crystal, symmetry, system, functional, remark, result
the reaction cyclo[CCCH2CH2CCHCHCH2]* + O* → cyclo[CCCH2CHCCHCHCH2]* + OH* on Rh(211), -, -, harmonic transition-state theory on optB88-vdW//rev-vdW-DF2, the same calculation in rev-vdW-DF2 missed its lab check on barriers, "log10 of the forward rate constant in s⁻¹ at 200 °C, per site at unit coverages 0.8; log10 of the forward rate constant in s⁻¹ at 300 °C, per site at unit coverages 3.0; log10 of the forward rate constant in s⁻¹ at 400 °C, per site at unit coverages 4.5; log10 of the reverse reaction rate per site in s⁻¹ at unit coverages and 300 °C 0.9"
RuAl, Pm-3m, Ni on Ru's site, r²SCAN, not checked against measurements, "defect formation energy of dissolved Ni, chemical potentials fixed by bulk Ni and bulk Ru -0.27 eV"
amorphous In-Ga oxide (In:Ga = 3:1), -, "In atom (bonded to 5 O; 3.90 Å from the defect) at an O vacancy (charge +2; the missing O was bonded to 3 In; nearest metals In at 2.2 Å, In at 2.3 Å, In at 2.3 Å, In at 3.6 Å and In at 3.6 Å)", r²SCAN, "such values missed their lab check, which had only other elements; a learned potential made the glass; the sign means little, as η is near 1", nuclear quadrupole interaction constant C_Q(¹¹⁵In) -165 MHz; asymmetry parameter η of the electric field gradient tensor 0.94
bare Mo(110), -, "reaction RuCpEt(CO)2 → Ru(C5H5)Et(CO)* + CO* (RuCpEt(CO)2 = dicarbonyl(cyclopentadienyl)(ethyl)ruthenium), 1.12 nm² cell, gas at 10 Pa", transition-state theory on r2SCAN+rVV10, this method missed its lab check on sticking probabilities, "base-10 logarithm of the per-site net rate in s⁻¹ at 150 °C, assuming no competing reactions 4.2; base-10 logarithm of the per-site net rate in s⁻¹ at 250 °C, assuming no competing reactions 4.1; base-10 logarithm of the per-site net rate in s⁻¹ at 350 °C, assuming no competing reactions 3.9; base-10 logarithm of the per-site net rate in s⁻¹ at 450 °C, assuming no competing reactions 3.6"
surface reaction RuO(C6H6)_ads → RuO_ads + C6H6_ads over Ru(10-15), -, -, RPBE//rev-vdW-DF2, a bond is so stretched that an adsorbate may be little more than its pieces, energy barrier for the surface reaction from the adsorbed initial state 0.32 eV
"H_i defect in amorphous In-Ga-Zn oxide, cation ratio In:Ga:Zn = 2:1:2", -, independent structural model 2 with 161 atoms, r²SCAN, a learned potential made the glass; not checked against measurements, "mean energy over all O sites relative to the most stable form found, charge +1 0.98 eV; standard deviation of the energy over all O sites, charge +1 0.38 eV"
Ir(111) with 25% of its top-layer atoms replaced by Pb, -, -, RPBE, the added element's arrangement is assumed, vacuum work function 3.99 eV
H-terminated Si(100)-(2×1) with one H per dimer atom, -, "reaction Si-H* + GaMe3 → Si-GaMe2* + CH4 (ligand exchange on a hydrogen-ended surface), surface cell area 1.18 nm²", r2SCAN+rVV10, -, ΔZPE‡ (transition state minus adsorbed state) -0.02 eV; ΔE_ZPE of the TS with respect to the separated reactants 0.02 eV; zero-point correction to E_ads before reaction 0.04 eV; zero-point energy correction to the reaction energy from the separated reactants to the separated products 0.08 eV
"Ni(111) surface carrying 14.4 adsorbed hydrogen atoms per nm², with no termination before adsorption", -, "reaction H(g) → H(surface), surface unit cell of 0.62 nm²", rev-vdW-DF2//r2SCAN+rVV10, r2SCAN+rVV10 missed its lab check; its electronic state is in doubt, average ΔE of reaction over the coverage range from zero to the present coverage -2.95 eV
the aqueous equilibrium [Co(H2O)6]³⁺ + C3H4N2 ⇌ [Co(C3H4N2)(H2O)5]³⁺ + H2O, -, "ligand, in any protonation state: pyrazole", ωB97M-V/SMD//B3LYP-D4 with 12 explicit outer waters plus a DLPNO-CCSD(T) correction found without them, the same calculation in ωB97M-V/SMD missed its lab check; the method's mean absolute error on like measurements is 2.3 log units, log₁₀ K_bind (25 °C) 7.8
NH3 on clean monoclinic HfO2(-111), -, 0.76 intact molecules per nm², rev-vdW-DF2//r2SCAN+rVV10, -, binding energy to the surface (negative if bound) -1.29 eV
SF6 adsorption on fluorinated β-Ga2O3(010) (2.9 F_t and 8.7 F_br per nm²), -, 0.73 intact molecules per nm², rev-vdW-DF2//r2SCAN+rVV10, "not checked against measurements; the surface is metastable, as it has a lower form", binding energy to the surface (negative if bound) -0.27 eV